crystal  system  functional  remark  mean initial-state ΔEB(O 1s) relative to the same atoms with no defect [eV]
amorphous In-Zn oxide (In:Zn = 5:1)  13 O atoms (those within 4 Å of the defect) at an O vacancy holding one H (charge -1; as H on metal; the missing O was bonded to 4 In; nearest metals In at 1.7 Å, In at 2.4 Å, In at 2.4 Å, In at 2.8 Å and Zn at 3.4 Å)  r2SCAN  not checked against measurements; a learned potential made the glass; metals trap two of the electrons, and in HSE06 such forms are almost never as stable as charge +1; without the cell's charged background, about 0.2 eV higher per unit of positive charge  -0.03
amorphous indium gallium zinc oxide with an atomic ratio of In:Ga:Zn = 3:1:1  11 non-hydroxyl O atoms (those within 4 Å of the defect) at interstitial H (charge -1; as a hydroxyl; nearest metals Zn at 2.3 Å, In at 2.5 Å, Zn at 2.5 Å, In at 2.7 Å and In at 3.0 Å)  r2SCAN  not checked against measurements; a learned potential made the glass; metals trap two of the electrons, and in HSE06 such forms are almost never as stable as charge +1; without the cell's charged background, about 0.2 eV higher per unit of positive charge  -0.21